With HSE12s, we obtain for La5Ag (space group P4/mmm) (+3% (110) biaxial strain, out-of-plane dimension fixed) a calculated band gap of 0.00 eV.

Calculations on Cs2Sr2SbAs (space group P4mm) with r2SCAN (remark: without LO-TO splitting) yield a highest zone-center phonon of 145 cm⁻¹.